Calculations on an O atom (bonded to 2 Ga and 1 Zn; 2.59 Å from the defect) at interstitial H (charge -1; as H on metal; nearest metals In at 1.9 Å, In at 2.2 Å, Ga at 2.6 Å, Ga at 2.6 Å and Zn at 2.8 Å) in InGaZnO₄ in the amorphous phase with r2SCAN meta-GGA (remark: such values missed their lab check; a learned potential made the glass; usually not the lowest form at this charge) yield a quadrupole coupling C_Q of ¹⁷O of 5.08 MHz and a field-gradient asymmetry η of 0.38.